Calculated properties

Within DFT (PBE), Y3Sc2AlN6 [P3m1] (+2.4% uniaxial strain along [11-20]) is found to have an a-axis length of 3.302 Å, a cell parameter along the c axis of 15.98 Å, a crystal density of 5.067 g/cm3, an average nearest-neighbor distance ⟨dNN⟩ of 2.272 Å, a minimum distance from Sc to its nearest neighbors of 2.276 Å and a maximum distance from Sc to its first-shell neighbors of 2.334 Å.

the Pr-Pt-In compound PrPt₄In [F4̄3m] was studied in MACE-MPA-0 (machine-learned potential), where its volume equals 19.2 Å3/atom.

the iron gallium nitride Fe₂GaN [P2₁] (+1% biaxial strain in the (010) plane) was studied in DFT (PBEsol), where its volume equals 10.5 Å3/atom.

Within DFT (PBE), MnNiBi2 [P-3m1] is found to have a volume of 21.7 Å3/atom.